crystal & case & method & remark & stable charge state q at EF = EV (amorphous InGaZnO4) [e] & stable charge state at the CBM of amorphous InGaZnO4 [e] \\
\hline
O vacancy with added S near the amorphous SiO2/amorphous InGaZnO4 interface & d_int = 6.4 Å (in a-InGaZnO4, from interface #1) & DFT (r2SCAN) & one site in one model; shallow levels aren't counted; the passivant doesn't stay bonded at the defect; includes a wider rearrangement of the stack; a more oxidized form may be more stable & 6 & 0.00 \\